Formula & System & Theory & Remark & Result \\
\hline
additional C atom in a-Ta$_{50}$C$_{25}$N$_{25}$ & in one cell, at the highest saddle of the easiest endless path, with nearby atoms N 1.92, Ta 2.10, Ta 2.16, Ta 2.18, Ta 2.33 Å away, without zero-point energy & PBEsol on rescaled r2SCAN geometries & not checked against measurements; exchange with the host's own atoms wasn't searched, and may be easier; for H in metallic glasses such barriers are mostly above the measured ones; a learned potential made the glass & Q$_{perm}$ per atom, from diamond 2.79 eV \\
additional O atom in a-Cu$_{50}$Ta$_{50}$ & in one cell, at the highest saddle of the easiest endless path, with nearby atoms Ta 2.00, Ta 2.01, Ta 2.04, Ta 2.13 Å away, without zero-point energy & r²SCAN & not checked against measurements; for H in metallic glasses such barriers are mostly above the measured ones; a learned potential made the glass & permeation activation energy E$_{P}$ per atom relative to O$_{2}$ gas in its triplet state -2.63 eV; E$_{a}$,diff 1.45 eV \\
additional Cl atom in a-Ru$_{37}$Ta$_{37}$N$_{26}$ & in one cell, at the highest saddle of the easiest endless path, with nearby atoms Ru 2.23, Ru 2.26, Ta 2.37, Ta 2.40, Ru 2.48, Ta 2.90 Å away, without zero-point energy & RPBE on rescaled r2SCAN geometries & not checked against measurements; an unconverged hop may be higher; for H in metallic glasses such barriers are mostly above the measured ones; a learned potential made the glass & activation energy of permeability (per atom, from Cl$_{2}$ gas) 4.14 eV \\
additional N atom in a-Ru$_{70}$Ta$_{30}$ & in one cell, at the highest saddle of the easiest endless path, with nearby atoms Ru 1.97, Ru 2.00, Ru 2.01, Ru 2.09, Ta 2.13, Ta 2.59 Å away, without zero-point energy & PBEsol on rescaled r2SCAN geometries & not checked against measurements; for H in metallic glasses such barriers are mostly above the measured ones; a learned potential made the glass & activation energy of permeability (per atom, from N$_{2}$ gas) 0.51 eV \\
additional C atom in a-W$_{4}$N & in one cell, at the highest saddle of the easiest endless path, with nearby atoms W 1.94, W 1.96, W 2.22, W 2.28, W 2.30 Å away, without zero-point energy & PBEsol on rescaled r2SCAN geometries & not checked against measurements; a cell of the glass isn't fully settled; the settled glass's own saddles weren't calculated, which makes the barrier unsure; for H in metallic glasses such barriers are mostly above the measured ones; a learned potential made the glass & Q$_{perm}$ per atom, from diamond 1.84 eV \\
additional Cl atom in a-Ir$_{45}$Ta$_{55}$ & in one cell, at the highest saddle of the easiest endless path, with nearby atoms Ta 2.35, Ir 2.38, Ta 2.38, Ta 2.39, Ir 2.50, Ta 2.91 Å away, without zero-point energy & RPBE on rescaled r2SCAN geometries & not checked against measurements; for H in metallic glasses such barriers are mostly above the measured ones; a learned potential made the glass & activation energy of permeability (per atom, from Cl$_{2}$ gas) 3.20 eV \\
an extra N atom in amorphous Ru80P20 & mean over cells, without zero-point energy & PBEsol on rescaled r2SCAN geometries & not checked against measurements; for H in metallic glasses such barriers are mostly above the measured ones; a learned potential made the glass & activation energy of permeability (per atom, from N$_{2}$ gas) 1.51 eV; E$_{a}$,diff 1.37 eV \\
an extra He atom in amorphous Ti35Al15N50 & in one cell, at the highest saddle of the easiest endless path, with nearby atoms Ti 1.81, Ti 1.93, N 2.02, N 2.08 Å away, without zero-point energy & RPBE on rescaled r2SCAN geometries & not checked against measurements; for H in metallic glasses such barriers are mostly above the measured ones; a learned potential made the glass & permeation barrier per He atom with respect to He gas 2.97 eV; E$_{a}$,diff 1.93 eV \\
an extra N atom in amorphous Ta4N & in one cell, at the highest saddle of the easiest endless path, with nearby atoms Ta 2.02, Ta 2.12, Ta 2.15, Ta 2.33, Ta 2.33 Å away, without zero-point energy & RPBE on rescaled r2SCAN geometries & not checked against measurements; exchange with the host's own atoms wasn't searched, and may be easier; for H in metallic glasses such barriers are mostly above the measured ones; a learned potential made the glass & activation energy of permeability (per atom, from N$_{2}$ gas) -0.24 eV; E$_{a}$,diff 2.04 eV \\
additional O atom in a-Ni$_{50}$Zr$_{50}$ & in one cell, at the highest saddle of the easiest endless path, with nearby atoms Ni 1.99, Zr 2.08, Zr 2.21, Zr 2.46, Zr 2.50 Å away, without zero-point energy & PBEsol on rescaled r2SCAN geometries & not checked against measurements; for H in metallic glasses such barriers are mostly above the measured ones; a learned potential made the glass & permeation activation energy E$_{P}$ per atom relative to O$_{2}$ gas in its triplet state -3.42 eV \\
additional C atom in a-Ta$_{50}$Si$_{20}$N$_{30}$ & in one cell, at the highest saddle of the easiest endless path, with nearby atoms Ta 1.98, Si 1.99, Ta 2.05, Ta 2.23 Å away, without zero-point energy & RPBE on rescaled r2SCAN geometries & not checked against measurements; for H in metallic glasses such barriers are mostly above the measured ones; a learned potential made the glass & Q$_{perm}$ per atom, from diamond 1.87 eV; E$_{a}$,diff 2.46 eV \\
additional N atom in a-Ru$_{37}$Ta$_{37}$N$_{26}$ & in one cell, at the highest saddle of the easiest endless path, with nearby atoms Ta 1.93, Ru 1.98, Ta 2.12 Å away, without zero-point energy & RPBE on rescaled r2SCAN geometries & not checked against measurements; exchange with the host's own atoms wasn't searched, and may be easier; for H in metallic glasses such barriers are mostly above the measured ones; a learned potential made the glass & activation energy of permeability (per atom, from N$_{2}$ gas) 1.28 eV; E$_{a}$,diff 2.12 eV \\